Calculated properties

| Compound | Symmetry | Functional | Result |
|---|---|---|---|
| Y2Rh4Ga3Ge | P-4m2 | r²SCAN | volume 17.7 Å³/atom |
| Sr2Ca3Mg4 | P-3m1 | r²SCAN | volume 35.4 Å³/atom |
| LaPdGa6 | P4/mmm | r²SCAN | absorption of a small sphere in water (400 to 700 nm) 12 μm²/μm³; absorption of a small sphere in water (700 to 1350 nm) 5.1 μm²/μm³ |
| ScTiTa2C4 | P2/m | r²SCAN | volume 11.1 Å³/atom |